Computed values

With BEEF-vdW, we obtain for SnPbCdMgTe$_{4}$ (space group P2/m, #10) (remark: doubtful: it includes the strain energy of another functional's geometry) a ΔE$_{f}$ of -0.42 eV/atom. Calculations on Cd$_{4}$Mg$_{2}$Se$_{5}$S (space group P1, #1) with HSE06 yield a ΔE$_{f}$ of -0.99 eV/atom. Calculations on Co$_{2}$WTiSi$_{4}$ (space group P2/m, #10) with PET-OMat-S (machine-learned potential) yield a ΔE$_{f}$ of -0.32 eV/atom. Calculations on Hf2TaVCr8 (space group P-4m2) with AM05 yield a ΔE$_{f}$ of -0.07 eV/atom. With AM05, we obtain for Rh$_{2}$LaSi$_{2}$ (space group I4/mmm, #139) (remark: doubtful: it includes the strain energy of another functional's geometry) a ΔE$_{f}$ of -1.11 eV/atom. With WC, we obtain for Ga$_{3}$AgZr$_{2}$ (space group R-3m, #166) (remark: doubtful: it includes the strain energy of another functional's geometry) a ΔE$_{f}$ of -0.46 eV/atom. With BEEF-vdW, we obtain for NiCo$_{7}$ (space group P-6m2, #187) (remark: doubtful: it includes the strain energy of another functional's geometry) a ΔE$_{f}$ of 0.00 eV/atom. Calculations on Ba2Mg2SiGe (space group Pmc21) with r2SCAN+D3(BJ) yield a ΔE$_{f}$ of -0.51 eV/atom.